Calculated properties

When a Mn-on-Co substitution in tetragonal Co₂HfSi₂ [I4/mmm, No. 139] (1 out of 10) is calculated with r2SCAN+rVV10, the substitution energy is 0.8 eV.

When a Mo-on-Zr substitution (5-fold site) in triclinic Zr₄N₃ [P1̄, No. 2] (1 out of 16) is calculated with r2SCAN+SOC (remark: doubtful: it includes the strain energy of another functional's geometry), the substitution energy is 3.1 eV.

When a Ta-on-Sb substitution in famatinite-type Cu₃SbSe₄ (1 out of 4) is calculated with r2SCAN+SOC (remark: doubtful: it includes the strain energy of another functional's geometry), the substitution energy is -1.5 eV.

When a Sn-on-In substitution in cubic Mg₇In [Fm3̄m, No. 225] (1 out of 8) is calculated with PET-OMat-S (machine-learned potential), the substitution energy is -0.1 eV.

When Nb substituting for Pd in B2 PdCu [Pm-3m] (1 in 16) is calculated with MACE-MPA-0 (machine-learned potential), the substitution energy is 0.1 eV.

When Se substituting for O in delafossite CuInO2 [R-3m] (1 in 14) is calculated with PBEsol, the substitution energy is 3.2 eV.

When a Ni-on-Al substitution (site 3 of 3) in orthorhombic FeAl₆ [Cmcm, No. 63] (1 out of 24) is calculated with PET-OMat-S (machine-learned potential), the substitution energy is -0.1 eV.

We ran mBEEF on a C-on-O substitution (next to 2 Mg and 2 Ti) in pseudobrookite-type MgTi₂O₅ (1 out of 30) (remark: doubtful: it includes the strain energy of another functional's geometry) and found that its substitution energy is 9.2 eV.

When Ag substituting for Mg in MgWPt2 [P4/mmm] (1 in 8) is calculated with PBEsol, the substitution energy is 0.8 eV.

When a Te-on-S substitution (next to 1 Hg and 3 Zn) in monoclinic HgZnSSe [Cm, No. 8] (1 out of 9) is calculated with r2SCAN, the substitution energy is 0.4 eV.

When a Ge-on-P substitution in triclinic Ag₂HPS₄ [P1, No. 1] (1 out of 4) is calculated with r2SCAN, the substitution energy is 0.6 eV.

When an Ir-on-Ru substitution in tetragonal MoRu₄Al₃ [I4/mmm, No. 139] (1 out of 16) is calculated with SG4, the substitution energy is -0.6 eV.

We ran N12 on a vanadium-on-Ga substitution in SC16 GaAs (1 out of 16) (remark: doubtful: it includes the strain energy of another functional's geometry) and found that its substitution energy is 1.2 eV.

When a Bi-on-Si substitution in SrSi2-type BaSi₂ (1 out of 32) is calculated with WC (remark: doubtful: it includes the strain energy of another functional's geometry), the substitution energy is 0.6 eV.

When a Pb-on-Mo substitution (site 1 of 4) in tetragonal TaMo₃ [P4/mmm, No. 123] (1 out of 24) is calculated with PET-OMat-S (machine-learned potential), the substitution energy is 2.7 eV.

We ran PBEsol on a Sn-on-As substitution in tetragonal SrIr₂As₂ [I4/mmm, No. 139] (1 out of 10) and found that its substitution energy is 0.5 eV.

We ran HSE06 on a Sc-on-Ti substitution in tetragonal Hf₄TiC₅ [I4/m, No. 87] (1 out of 4) and found that its substitution energy is 0.8 eV.

When a Cd-on-Mg substitution in tetragonal MgLaPt [P4/nmm, No. 129] (1 out of 8) is calculated with PBEsol, the substitution energy is 0.0 eV.

When a B-on-C substitution (site 1 of 3) in orthorhombic Si₄C₃Ge [Pmn2₁, No. 31] (1 out of 12) is calculated with r2SCAN, the substitution energy is 0.0 eV.

When Bi substituting for Zr in ZrS3 [P21/m] (1 in 8) is calculated with rVV10, the substitution energy is 5.1 eV.

When a Cd-on-Ga substitution (site 6 of 6) in monoclinic Ga₃PAsSb [Pm, No. 6] (1 out of 12) is calculated with SOGGA, the substitution energy is 0.8 eV.

When an Al-on-Si substitution in hexagonal LaPdSi [P6₃/mmc, No. 194] (1 out of 8) is calculated with HSE06, the substitution energy is 0.7 eV.

We ran PET-MAD-S 1.6 (machine-learned potential) on a Nb-on-W substitution in rhombohedral Zr₂WMo₃ [R3̄m, No. 166] (1 out of 4) and found that its substitution energy is 0.0 eV.

We ran LDA on a Re-on-Pd substitution in orthorhombic PdSe₂ [Pbca, No. 61] (1 out of 8) (remark: doubtful: it includes the strain energy of another functional's geometry) and found that its substitution energy is 0.1 eV.